Calculated properties

[PET-OMat-S (machine-learned potential)] rock-salt barium oxide, at 0.5 GPa: volume = 21.9 Å³ per atom
[r²SCAN+rVV10] PbSbO2F (space group P21/m): volume = 17.3 Å³ per atom
[PET-OMat-S (machine-learned potential)] AgCaLaS3 (space group P2_1/m): volume = 23.7 Å³ per atom
[r²SCAN+D3(BJ)] AlAsSeSi (space group P3m1), +1% uniaxial strain along [11-20]: volume = 24.0 Å³ per atom
[PET-OMat-S+D3(BJ) (machine-learned potential)] BiBr6CsSr (space group P312): volume = 42.8 Å³ per atom
[LDA] AlSe (space group R3m): volume = 24.2 Å³ per atom
[optPBE-vdW] AsCuRb5Sb (space group R3m): volume = 38.1 Å³ per atom
[r²SCAN+D4] Mg2HgZn2Te5 (space group R3m): volume = 31.6 Å³ per atom